| Crystal | System | Functional | Remark | Result |
|---|---|---|---|---|
| the aqueous cleavage of the Si-H bond of SiH2F-H by water | 3 further explicit waters, in pure water, associative path | ωB97M-V/C-PCM//B3LYP-D4 | this method missed its lab check; in ωB97M-V/SMD it lies below a neighboring minimum, so is no barrier from that side | G_rel of the 2nd TS (2 H transfers, T = 25 °C, zero at isolated reactants) 68.2 kJ mol⁻¹ |
| Si-N bond breaking by H2O (aqueous, Si3N4 cluster model Si(NH2)2F-NHSiH3) | 1 further explicit water, in pure water, associative path | LC-ωPBE-D3(BJ)/SMD//B3LYP-D4 | this method missed its lab check; in ωB97M-V/SMD it lies below a neighboring minimum, so is no barrier from that side | G_rel of the 2nd TS (H transfer, 25 °C, reference: reactants at infinite separation) 36.7 kJ mol⁻¹; ΔG(separated reactants → H-transfer TS3) at 25 °C 37.7 kJ mol⁻¹ |
| acid-mediated hydrolysis of the phosphorus–fluorine bond of the [PH(O)2–F]⁻ ion by H3O⁺ in aqueous medium | microsolvated by 3 extra waters, 1 mol/L etchant, associative route | ωB97M-V/SMD//B3LYP-D4 | this method missed its lab check; in ωB97M-V/SMD it lies below a neighboring minimum, so is no barrier from that side; probably too high, as the hydronium must stay beside the bond | G_rel of the 2nd TS (H transfer, 25 °C, reference: reactants at infinite separation) 74.9 kJ mol⁻¹ |
| aqueous cleavage of the Ge-H bond of GeH(GeH3)2-H (a cluster model of germanium) by OH⁻ with N(CH3)4⁺ | explicit solvation by 3 extra waters, 1 molar etchant in preassociated form, direct channel, not via an adduct | LC-ωPBE-D3(BJ)/SMD//B3LYP-D4 | this method missed its lab check; in ωB97M-V/SMD it lies below a neighboring minimum, so is no barrier from that side | G_rel of the 2nd TS (H transfer, 25 °C, reference: reactants at infinite separation) 112.1 kJ mol⁻¹ |